LiBr (space group P63/mmc), (10-11) surface by r2SCAN => surface energy 0.23 J/m²
Sr4TiTa3O12 (space group Im-3m, cubic) by r2SCAN (remark: the magnetic order is undecided) => net magnetic moment 0.00 μB per atom
Ta4MoSe10 (space group P-3m1, trigonal) by rev-vdW-DF2 => formation energy -0.74 eV per atom
K2AuAsS4 (10-1) surface (space group P2_1/m, monoclinic) by r2SCAN+rVV10 => ionization potential 4.55 eV
Ag3PbGe2Si2P6 (space group Fmm2, orthorhombic) by r2SCAN => shear modulus 38 GPa, Young's modulus 97 GPa
CaSO4 (space group I41/amd) by r2SCAN => density 3.05 g/cm³, energy above competing phases 16 meV/atom, cohesive energy 5.11 eV/atom [experiment: CaSO4 (Cmcm): cohesive energy 2887.8 kJ/mol (298 K, enthalpy of atomisation at 298.15 K); CaSO4 (anhydrite, Cmcm): density 2.93 g/cm³ (pigment, specific gravity)]
Sr2Ca4SnGeS8 (space group Cm, monoclinic) by r2SCAN+rVV10 => net magnetic moment 0.00 μB per atom
Cu2PtSc3O6 (space group P-3m1, trigonal) by r2SCAN => shear modulus 52 GPa, Young's modulus 140 GPa
rhodium vanadate (space group P4_3, tetragonal), gap: G0W0, wavelength: 248, period: 100, width: 30, height: 150 by r2SCAN with the gap of G0W0 from r2SCAN, with independent particles => film's refractive index n at 248 nm 2.33, film's extinction coefficient k at 248 nm 1.60
KLi4Mg2Bi2Sb (space group R3m, rhombohedral) by HSE06+D3 => formation energy -0.63 eV per atom
As2TeS2 (space group C2, monoclinic) by r2SCAN+rVV10 => volume 27.6 Å³ per atom
Pd4Ag3Cd (110) surface (space group I4/mmm, tetragonal) by PBEsol => surface energy 1.43 J/m²